DFT results

| formula | symmetry | system | theory | remark | result |
|---|---|---|---|---|---|
| TlLuS₂ | No. 166 | - | r2SCAN | - | ε_∞ 6.72; vibrational part of the static dielectric constant 17.6; refr. index 2.59; n_max − n_min 0.134; sub-gap reflectivity R 0.197; α_el 15.7 Å³ per formula unit |
| NiMnCr₂O₆ | No. 146 | at 300 K | r²SCAN+U | - | Λ_median of heat-carrying phonons 120 nm; median velocity of the phonons responsible for heat conduction 4.4 km s⁻¹; median relaxation time of heat-carrying phonons 23 ps |
| Mg₆PdO₈ | No. 225 | at 600 K | r2SCAN | - | cutoff frequency for 50% of the phonon heat transport in 100 nm grains 138 1/cm; cutoff frequency for 90% of the phonon heat transport in 100 nm grains 418 1/cm |
| YGaS3 | Ama2 | - | r²SCAN and r²SCAN+rVV10 | signs depend on the cell's orientation | ionic Pockels coefficient r33 1.95 pm/V; ionic Pockels coefficient r23 -2.00 pm/V; ionic Pockels coefficient r13 -0.09 pm/V; ionic Pockels coefficient r51 0.16 pm/V; ionic Pockels coefficient r42 -0.47 pm/V |
| SnSO4 | Pnma | electrons | HSE06+SOC | - | maximum power factor per unit relaxation time (PF/τ) at 300 K 9.7 ×10¹⁰ W/(m K² s); maximum power factor per unit relaxation time (PF/τ) at 600 K 29 ×10¹⁰ W/(m K² s); maximum power factor per unit relaxation time (PF/τ) at 900 K 43 ×10¹⁰ W/(m K² s) |
| NbSiAs | No. 129 | - | r²SCAN+SOC | The undoped crystal's own electrons and holes change the coefficient by 10 μV/K or more up to 10²¹ per cm³ at 300 K, up to 10²¹ at 600 K and up to 10²¹ at 900 K, and the second set's often at heavier doping and lower temperature too. Those values, of which some even have their sign reversed, hang on the overlap, and on giving electrons and holes the same relaxation time. r2SCAN can close a real gap. HSE06 gives these bands no gap | undoped electrical conductivity over relaxation time along the a axis at 300 K 86 ×10¹⁸ per Ω m s; undoped electrical conductivity over relaxation time along the a axis at 600 K 98 ×10¹⁸ per Ω m s; undoped electrical conductivity over relaxation time along the a axis at 900 K 110 ×10¹⁸ per Ω m s; ratio of c-axis electrical conductivity to relaxation time at 300 K without doping 68 ×10¹⁸ per Ω m s; ratio of c-axis electrical conductivity to relaxation time at 600 K without doping 79 ×10¹⁸ per Ω m s; ratio of c-axis electrical conductivity to relaxation time at 900 K without doping 86 ×10¹⁸ per Ω m s |
| TiAuAl | No. 194 | - | r2SCAN | without LO-TO splitting | highest phonon wavenumber at q = 0 (without LO–TO splitting) 339 1/cm |
| Hg₃BeS₄ | No. 121 | - | r2SCAN | - | Hg root mean square displacement (1D RMSD) at 298 K 0.166 angstrom; Be root mean square displacement (1D RMSD) at 298 K 0.109 angstrom; S root mean square displacement (1D RMSD) at 298 K 0.113 angstrom |
| RbSr₄(BO₃)₃ | No. 40 | - | r2SCAN | - | Rb root mean square displacement (1D RMSD) at 0 K 0.048 angstrom; Sr root mean square displacement (1D RMSD) at 0 K 0.039 angstrom; B root mean square displacement (1D RMSD) at 0 K 0.053 angstrom; O root mean square displacement (1D RMSD) at 0 K 0.061 angstrom |
| AgGaSnSe₄ | No. 82 | - | r²SCAN+rVV10 and r²SCAN | - | mean energy of the longitudinal polar phonons 24 meV |
| Bi₂SeS₂ | No. 71 | holes | r²SCAN+SOC | The undoped crystal's own electrons and holes change the coefficient by 10 μV/K or more up to 10¹⁹ per cm³ at 600 K and up to 10²⁰ at 900 K, and the second set's often at heavier doping and lower temperature too. Those values, of which some even have their sign reversed, hang on the gap, and on giving electrons and holes the same relaxation time. r2SCAN usually makes a gap too narrow. HSE06 gives these bands a gap of 0.41 eV | maximum power factor per unit relaxation time (PF/τ) at 300 K 14 ×10¹⁰ W/(m K² s); maximum power factor per unit relaxation time (PF/τ) at 600 K 36 ×10¹⁰ W/(m K² s); maximum power factor per unit relaxation time (PF/τ) at 900 K 50 ×10¹⁰ W/(m K² s) |
| Pr2Be2GeO7 | P-421m | - | r2SCAN | - | Fröhlich effective mass for holes 4.1 m0; electron effective mass in the Fröhlich model 0.53 m0 |